According to HSE06, CaH4KRb(1 0 0) (I4mm) (film 6.6 angstroms in thickness) has an extent of the slab's atomic coordinates along the surface normal of 4.600 Å and a smallest interatomic separation of 2.185 Å.
According to LDA, O6Ru2Sr(10-11) (P-31m) (film 10.2 angstroms in thickness) has a work function φ of 5.16 eV.